RPBE on r2SCAN geometries run on Si(100)-(2×1) with Br-saturated dimers (1 Br on each dimer Si), one impact of a neutral 25 eV H atom, incident along the normal, aimed at a point 0.1 Å from the highest Si atom, on a line that passes 0.77 Å from Br 2.1 Å above the top and 0.10 Å from Si at the top, slab at 0 K, at the moment of the greatest force on the projectile (remark: not checked against measurements; one trajectory, not a mean) finished: potential energy (relative to the slab at rest and the projectile far away) = 17.00 eV
RPBE//r2SCAN+rVV10 run on W(110) bearing 8.0 terrace F per nm², etch step *WOF + *F → WOF2(g) (the W is an adatom, and takes F from the terrace), A = 1.13 nm² per surface cell (remark: not checked against measurements) finished: reaction energy (to the adsorbed product in its lowest form found) = 0.10 eV
ωB97M-V//ωB97X-D3(BJ) run on gas-phase dissociative electron attachment e⁻ + TaCl4(dmae) → TaCl4⁻ + dmae, dmae: 2-dimethylaminoethoxo (remark: not checked against measurements; the double hybrid and the other functionals disagree; a ground state's spin is unsure) finished: thermochemical threshold energy at 0 K = 2.97 eV
HSE06 (partly with r2SCAN force constants) + T-matrix and Boltzmann transport run on sapphire (aluminum oxide), interstitial fluorine atom, defect charge -1, conc. 1E20 cm-3, w/o free-carrier scattering, directional avg. (remark: the same calculation in r2SCAN missed its lab check on dopants that give free carriers; the defect's scattering is probably a little low) finished: lattice thermal conductivity at 200 K = 54.5 W/(m K), lattice thermal conductivity at 400 K = 22.6 W/(m K), lattice thermal conductivity at 600 K = 15.0 W/(m K)
DFT-r2SCAN run on wurtzite zinc(II) oxide in #186, arsenic-for-oxygen substitution, charge state -1 (remark: such values missed their lab check) finished: initial-state O 1s binding-energy shift from the perfect crystal (mean over 6 atoms 3.4 Å from the defect's centre, the lower in value of 2 sorts there) = -0.50 eV, initial-state O 1s binding-energy shift from the perfect crystal (mean over 4 atoms 3.4 Å from the defect's centre, the higher in value of 2 sorts there) = -0.45 eV
rev-vdW-DF2//r2SCAN+rVV10 run on clean Cu(111) surface, reaction [C6H6N]* + SiH2I2 → I* + [C6H6N]SiH2I at a full inhibitor layer of aniline (bound by aniline → C6H6N* + ½ H2; 5.4 per nm²), less one molecule per cell,, slab cell with a surface area of 1.48 nm² (remark: not checked against measurements; the top may be a constrained point on the way into the layer) finished: transition-state energy (relative to the separated reactants) = 0.67 eV
r2SCAN+rVV10 run on TiO2 in the rutile structure with Al on 2 of the Ti sites and H on 2 of the interstitial sites in 8 formula units, energetically most favorable arrangement found, stress-free (P1), referred to the ideal rutile cell with a ≤ b (remark: not checked against measurements) finished: lattice constant a = 4.478 Å, lattice constant b = 4.677 Å, lattice constant c = 2.922 Å, volume per formula unit = 30.58 Å³, largest deviation of a cell angle from 90° = 1.8 degrees
r2SCAN with spin–orbit coupling run on LuPtAs in P63/mmc, r2SCAN structure finished: product ρλ of resistivity and mean free path (constant mean free path, along a) = 44.2 ×10⁻¹⁶ Ω m², product ρλ of resistivity and mean free path (constant mean free path, along c) = 16.5 ×10⁻¹⁶ Ω m², product ρλ of resistivity and mean free path (constant mean free path, from the conductivity's mean over directions) = 28.3 ×10⁻¹⁶ Ω m²
harmonic transition-state theory on RPBE//rev-vdW-DF2 run on the reaction Mo(CH3NCH2)(N(CH3)2)* → Mo(N(CH3)2)* + CH3NCH2* on Mo(110) finished: log10 of the forward rate constant in s⁻¹ (200 °C) = 3.1, log10 of the forward rate constant in s⁻¹ (300 °C) = 4.9, log10 of the forward rate constant in s⁻¹ (400 °C) = 6.1, log10 of the backward rate constant in s⁻¹ (300 °C, per site at unit coverages) = 8.5
PBEsol ΔSCF on r2SCAN+rVV10 geometries run on clean Co(0001) surface, O atom (bonded to H and C; donating an H bond to O) of intact adsorbed acetylacetone (enol), coverage 1.19 × 10¹⁴ cm⁻² (remark: its lab check passed, but had no case like this) finished: core-level O 1s binding energy (from the Fermi level, calibrated to one measured line) = 532.27 eV
r2SCAN+rVV10 run on amorphous SiOₓ with x = 1.75 (modelled as Si40O70), reaction Si-O + NH3 → Si-NH2 + H-O of one molecule with one Si-O bond, at one 1.63 Å bond picked for a low transition state, with the attacked Si bonded to 4 O, and the leaving O to 2 Si at an angle of 137° to the bond, in the product (remark: the glass is a bond-switching model) finished: distance from the attacked Si to the leaving O = 2.90 Å, distance from the attacked Si to the molecule's N = 1.72 Å, distance from the molecule's N to the transferred H = 1.71 Å, distance from the leaving O to the transferred H = 0.99 Å
DFT-r2SCAN run on low-density non-crystalline InGaZnO4 (mass density 5.24 g/cm³), O atom (bonded to 2 Ga and 1 Zn; 2.99 Å from the defect) at an O vacancy (charge +2; the missing O was bonded to 2 In and 2 Zn; nearest metals In at 2.0 Å, Zn at 2.2 Å, Zn at 2.3 Å, Ga at 3.4 Å and Ga at 3.8 Å) (remark: not checked against measurements; a learned potential made the glass; includes a lasting rearrangement of the glass; without the cell's charged background, about 0.2 eV higher per unit of positive charge; with the core hole its sign may differ) finished: initial-state O 1s binding-energy shift (relative to its element's mean in the defect-free film) = -0.30 eV, initial-state O 1s binding-energy shift (relative to the same atom without the defect) = 0.32 eV
HSE06 on r2SCAN geometries run on amorphous In-Ga-Zn oxide (In:Ga:Zn = 1:3:6), Zn atom (bonded to 4 O at 1.89 to 2.12 Å), defect-free, quenched sample 3 (remark: such values missed their lab check; a learned potential made the glass) finished: quadrupole coupling C_Q of ⁶⁷Zn = 26.0 MHz
PBE0-D3(BJ)//ωB97X-D3(BJ) run on gaseous RhCl3 (remark: a ground state's spin is unsure) finished: energy of the triplet relative to the singlet = -10.5 kJ/mol, energy of the quintet relative to the singlet = 11.1 kJ/mol
DFT-PBEsol run on Q³ α-cristobalite SiO2(101) surface (4.9 SiOH nm⁻²), band of the O-H stretch of weakly hydrogen-bonded OH bonded to Si (the higher in wavenumber of 2 such; one mode per cell) at the reacting site after the step Hf-O-H* + HfCl4 → Hf-O-HfCl3* + HCl (earlier: HfCl4 binds at O-H and loses Cl as HCl, then H2O replaces the grafted group's Cl with OH, releasing HCl (three times)), A_cell = 1.6 nm² (remark: not checked against measurements; the product may have lower forms; rough, from few k-points) finished: infrared intensity (per cell, summed over both in-plane directions) = 480 km/mol
harmonic transition-state theory on rev-vdW-DF2 run on reaction AlH3Cl* + ScCl2* → AlH2Cl* + ScHCl2* on the Al/Sc-terminated Al3Sc(111) surface (remark: this method missed its lab check on barriers; the barrier may be too low, as DFT didn't follow the whole path) finished: log10 of the backward rate constant in s⁻¹ (300 °C, per site at unit coverages) = 10.3
harmonic transition-state theory on RPBE//rev-vdW-DF2 run on the reaction CH* → C* + H* on Si-terminated TaSi2(10-12) (remark: the surface itself rearranges) finished: log10 of the forward rate constant in s⁻¹ (200 °C) = -2.2, log10 of the forward rate constant in s⁻¹ (300 °C) = 0.5, log10 of the forward rate constant in s⁻¹ (400 °C) = 2.4, log10 of the backward rate constant in s⁻¹ (300 °C, per site at unit coverages) = 7.7
rev-vdW-DF2 run on atomic Br adsorbed on bare TiN(100), coverage 0.86 per nm² (remark: the same calculation in r2SCAN+rVV10 missed its lab check) finished: adsorption energy (negative if bound) = -3.49 eV, adsorption energy (against half a free Br2 molecule) = -2.25 eV
DFT-PBEsol run on NaTl-type ZnLi in #227 (remark: not checked against measurements) finished: electron-phonon coupling constant λ = 0.417, transport electron-phonon coupling constant λ_tr = 0.410, logarithmic average phonon energy ω_log = 17.0 meV
rev-vdW-DF2 run on O adatom layer on the (111) face of nickel, lateral cell area: 0.85 nm² (remark: the surface itself rearranges) finished: work function (14.2 per nm²) = 6.91 eV, mean Bader charge per adsorbate (14.2 per nm²) = -0.71 e
harmonic transition-state theory on rev-vdW-DF2 run on reaction Ta(N(CH3)2)2(NH)* → Ta(HN(CH3)2)(N(CH3)2)N* on N-terminated ε-TaN(10-11) (remark: this method missed its lab check on barriers) finished: log10 of the forward rate constant in s⁻¹ (200 °C) = -2.4, log10 of the forward rate constant in s⁻¹ (300 °C) = 0.3, log10 of the forward rate constant in s⁻¹ (400 °C) = 2.2, log10 of the backward rate constant in s⁻¹ (300 °C) = 6.0
ωB97M-V//PBE0-D3(BJ) run on gas-phase reaction NbH(OEt)4 → Nb(OEt)3 + EtOH (remark: not checked against measurements; the saddle lies below the separated products) finished: activation enthalpy at 298 K (one step) = 198.1 kJ/mol, Gibbs energy of activation at 298 K and 1 bar (one step) = 195 kJ/mol, Gibbs energy of activation at 500 K and 1 bar (one step) = 194 kJ/mol, Gibbs energy of activation at 700 K and 1 bar (one step) = 193 kJ/mol
r2SCAN + T-matrix and Boltzmann transport run on 3C-SiC in F-43m, La on C's site, charge +3, La relaxed off the site, no free-carrier scattering, 1e20 defects/cm³ (remark: this method missed its lab check on dopants that give free carriers; the defect's scattering is probably a little low; may not be converged in the phonon mesh) finished: lattice thermal conductivity at 300 K (with only the defect's force-constant change) = 197 W/(m K)
r2SCAN on HSE06 geometries run on diamond (carbon), copper on a lattice site, +1 charge state, spin-1, near-C_3v symmetry finished: net spin on all the C atoms = 1.59 electrons, net spin on all the Cu atoms = 0.41 electrons
DFT-r2SCAN run on the Σ21 (541)[-111] symmetric tilt grain boundary in fcc Ag (remark: not checked against measurements) finished: work of cleaving the perfect crystal on the boundary's planes = 2.18 J/m²
r2SCAN ΔSCF on r2SCAN+rVV10 geometries run on pristine RuAl(110), surface Al atom (bonded to 6 Ru and 2 Al, and to Mo of the adsorbate; 0.3 Å below the adsorbate-free surface's top heavy atom) beside intact adsorbed MoCl5, coverage 1.00 × 10¹⁴ cm⁻² (remark: its lab check passed, but had no case like this; its calibration, in a metal, may not carry over; at best metastable, as a reacted form is lower) finished: core-level Al 2p3/2 binding energy (from the Fermi level, calibrated to one measured line) = 71.42 eV
PBEsol ΔSCF on r2SCAN+rVV10 geometries run on bare hexagonal La2O3(0001), Cl atom (bonded to 3 La of the surface) of the adsorbed product of the step HfCl4 → HfCl3* + Cl*, coverage 0.83 per nm² (remark: not checked against measurements; the product may have lower forms; a little less sure, as it converged slowly) finished: core-level Cl 2p3/2 binding-energy shift (relative to Cl bonded to Hf in gaseous HfCl4) = -3.63 eV
HSE06 on r2SCAN+rVV10 geometries run on tetragonal (P42/nmc) Hf0.5Zr0.5O2 with Y on 12.5% of the cation sites and compensating vacancies on 3.12% of the O sites, stress-free, one quasi-random Hf14Zr14Y4O62 cell (remark: not checked against measurements) finished: highest filled level relative to the polar Pca21 phase's (aligned at the anions) = -0.08 eV, lowest empty level relative to the polar Pca21 phase's (aligned at the anions) = 0.27 eV
RPBE on rescaled r2SCAN geometries run on aluminum in #225, vacancy-trapped nitrogen, vacancies in thermal equilibrium, NH3 and H2 partial pressures of 1 bar each, neglecting compound formation (remark: not checked against measurements; a site further from the vacancy may bind it more; beyond the dilute limit, so only a formal value) finished: log10 of the solubility in N atoms per host atom (800 °C) = -0.9
HSE06 on r2SCAN geometries run on amorphous indium gallium zinc oxide with an atomic ratio of In:Ga:Zn = 1:3:2, O atom (neighbours Ga at 1.86 Å (which has 3 O), Ga at 1.87 Å (4 O), Ga at 1.88 Å (4 O); 3.07 Å from the defect) at an O vacancy (charge +1; the missing O was bonded to 2 Ga and 1 Zn; nearest metals Ga at 1.6 Å, Zn at 1.9 Å, Ga at 2.5 Å, Ga at 3.0 Å and In at 3.5 Å) (remark: not checked against measurements; a learned potential made the glass; it may ionize in a larger cell; this form is never the stable one in HSE06) finished: isotropic ¹⁷O hyperfine coupling = -76.3 MHz, principal ¹⁷O hyperfine value (smallest in size) = -68.2 MHz, principal ¹⁷O hyperfine value (middle in size) = -68.5 MHz, principal ¹⁷O hyperfine value (largest in size) = -92.3 MHz
ωB97X-D3(BJ) run on gaseous tBu-amd⁻, singlet, anion of: the neutral radical of the N,N'-di-tert-butylacetamidinato ligand finished: shortest C-H bond length = 1.098 Å, longest C-H bond length = 1.107 Å, C-C bond length = 1.542 Å, shortest C-N bond length = 1.325 Å, longest C-N bond length = 1.460 Å
DD-r2SCAN + one-dimensional multiphonon theory with HSE06 coupling run on monoclinic hafnia, osmium-for-hafnium substitution, net spin moment: 1 μB for charge -1, 0 μB for charge -2 (remark: such values missed their lab check badly, and real capture can be far faster) finished: direct multiphonon capture cross-section at 300 K (electron capture at charge -1) = 1.8e-17 cm²